Computed values

| compound | space group | system | method | remark | result |
|---|---|---|---|---|---|
| reaction Ni(tmeda)Cl2* → NiCl2* + tmeda* on Al/Ni-terminated NiAl(110) precovered with 11.0 H per nm² | - | 1.64 nm² cell, tmeda: tetramethylethylenediamine | RPBE//rev-vdW-DF2 | any barrier to entering the layer is left out; only an estimate, as no saddle converged; may be bound too weakly, as this method favours another spin | transition-state energy relative to the gas-phase reactant 0.45 eV |
| IrSi | Pnma | Sn on Si's site | r²SCAN | - | partial charge on tin from Bader analysis 0.93 e; local magnetic moment on Sn 0 μB; relaxation volume 8.7 Å³; d$_{min}$(Sn-Ir) 2.60 angstrom; d$_{min}$(Sn-Si) 2.81 angstrom |
| ordered In$_{0.25}$Al$_{0.75}$As | P$\bar{4}$3m, no. 215 | Au substituting for In, alloy with an ordered atomic arrangement | DD-RSH-CAM | a lower state may be missing | highest thermodynamically stable charge state 1 e |
| additional lanthanum atom in the amorphous HfO$_{2}$ matrix | - | charge state q = +3, arithmetic mean over cells | r²SCAN | a learned potential made the glass | atoms-in-molecules charge of La in the pre-migration state 2.17 e; initial-state total magnetic moment for migration 0.0 μB; d$_{min}$(La–X), X = any atom, migration initial state 2.30 angstrom; strain energy of the amorphous host at the initial state of the hop 3.82 eV |
| monoclinic zirconia | - | As substituting for O, oxygen site having 3 zirconium neighbours, mean distance 2.09 Å, excess of spin-up over spin-down worth 0 μB at charge +3 and 1 μB at charge +2, charge +3 relaxed to a metastable form | HISS | it has rearranged away from the named sites; one charge is never the lowest (negative U); the host also self-traps holes; such values missed their lab check | photon energy of vertical emission on hole capture at charge +2, if radiative 1.67 eV; vertical photoionization energy for hole emission from charge state +3 5.02 eV |
| wurtzite GaN | P63mc | P on N's site next to interstitial Ga, net spin 1 μB at charge +2 and 0 μB at charge +1 | DD-r2SCAN | one charge is never the lowest (negative U); such barriers missed their lab check, and real ones can be far lower | electron capture barrier E$_{b}$ (classical, CCD, initial charge state q = +2) 0.27 eV; activation barrier for capture of an electron at charge +2, Marcus model 0.14 eV; classical activation energy for hole capture at charge +1, from the CC diagram 0.56 eV; Marcus barrier height for hole trapping at the defect with charge +1 0.42 eV |
| amorphous In-Ga-Zn-O (In:Ga:Zn = 1:1:2) | - | Ga atom (bonded to 4 O; 3.25 Å from the defect) at an O vacancy holding one H (charge -1; as H on metal; the missing O was bonded to 2 In and 2 Zn; nearest metals Zn at 1.9 Å, In at 2.1 Å, Zn at 2.7 Å, In at 3.0 Å and Ga at 3.2 Å) | r²SCAN | not checked against measurements; a learned potential made the glass; metals trap two of the electrons, and in HSE06 such forms are almost never as stable as charge +1; without the cell's charged background, about 0.2 eV higher per unit of positive charge; with the core hole its sign may differ | initial-state Ga 1s core-level binding energy shift relative to the Ga average in the defect-free film 0.12 eV; initial-state chemical shift of the Ga 1s XPS binding energy from the same atom's defect-free value 0.20 eV |
| O dangling bond with one Si backbond close to the interface of SiO$_{2}$ on Si(110) | - | 5.7 Å into the amorphous SiO2 from interface 1, total charge 0, reaction: O-H + H′2 → O-H′ + HH′ | r2SCAN+rVV10 | one path at one site in one model; the same calculation in HSE06 missed its lab check | IS energy vs. isolated neutral passivated site + H$_{2}$(g) -0.06 eV; transition-state energy relative to the isolated neutral passivated site and gas-phase H$_{2}$ 2.66 eV; E$_{FS}$ relative to isolated neutral passivated site + H$_{2}$(g) -0.06 eV |
| hexagonal lanthanum oxide | P$\bar{3}$m1, no. 164 | Hf–vacancy complex (Hf$_{\mathrm{La}}$–V$_{\mathrm{O}}$), charge 0, spin 1/2, on the O site with 4 La at a mean 2.39 Å, about Cs symmetry, nucleus: La with 7 O at 2.36 to 2.70 Å, 3.76 Å from the atom with the most spin | PBEsol on HSE06 geometries | hardly checked against measurements for such a metal; this charge is never the stable one; the orbital term is left out, and may be large; the isotropic part lacks core polarization | isotropic part of the ¹³⁹La hyperfine tensor 13.7 MHz; b(¹³⁹La) (A∥ = a$_{iso}$ + 2b) 1.75 MHz |
| W(110), with half a layer of O in threefold hollows (2×1), after adsorbing 3.5 Cl per nm² | - | 1.13 nm² cell | r2SCAN+rVV10 | - | mean net atomic charge (Bader) before modification, surface W that gains 1 added Cl neighbours 0.47 e; post-modification mean Bader charge of surface W bound to 1 added Cl 0.63 e; ⟨d⟩ before modification (intact back bonds to O and W, surface W receiving 1 added Cl) 2.606 angstrom; mean bond distance ⟨r⟩ after surface treatment for the surviving backbonds to O and W of a surface W atom with 1 newly attached Cl 2.614 angstrom |
| single Bi adatom at a close-packed step of Ta(110) | - | - | r2SCAN+rVV10 | this method missed its lab check on metal adatoms; the slab's magnetism may be an artefact | adatom adsorption energy at the lower step edge, referenced to the isolated atom (negative if bound) -4.998 eV |
| wurtzite AlN | P63mc | Ga on Al's site next to Ti on Al's site, charge 0, spin 1/2, about C1 symmetry, nucleus: Al with 4 N at 1.88 to 1.90 Å, 3.03 Å from the atom with the most spin | DD-PBE0 on HSE06 geometries | - | ²⁷Al nuclear quadrupole coupling constant (NQCC) -1.51 MHz; integrated spin magnetization in the atom's Voronoi volume 0.005 electrons |
| HfF4(100) | - | reaction Hf(THF)2* + 4 F* → Hf vacancy + HfF4(THF)2(g) at a top Hf atom (originally bonded to 6 F), 1.52 nm² cell | RPBE//r2SCAN+rVV10 | not checked against measurements | energy cost of releasing the etch product from the surface into the gas phase -0.07 eV |
| hydrogenated amorphous carbon (a-C:H) with 36% H | - | - | HSE06 on r2SCAN+rVV10 cells | the glass is a bond-switching model | theoretical E$_{g}$ (tail states included) 3.15 eV |
| bare (100) surface of TiN | - | band of the Ti-Cl stretch of Cl bonded to Ti (one mode per cell) at the reacting site after the step HfCl4 → HfCl3* + Cl*, A$_{cell}$ = 1.2 nm² | PBEsol | not checked against measurements; the product may have lower forms; less sure, as it couples to atoms that were held | IR band intensity per simulation cell (electric field along the surface normal) 9.8 km/mol |
| substitutional Ga on the Si site near the interface of Si$_{3}$N$_{4}$ on the polar faces of GaN | - | 5.0 Å into the amorphous Si3N4 from interface 2, the N face, (000-1), of GaN against Si3N4, at a site bonded to 4 N | HSE06 | one site in one model | net magnetic moment (spin only) in charge state 0 1 μB; length of the shortest bond formed by the Ga atom, with N, charge state 0 1.896 angstrom; IAO atomic charge of Ga for the defect in charge state 0 0.93 e; max. Hirshfeld spin per atom (N, q = 0) 0.54 μB |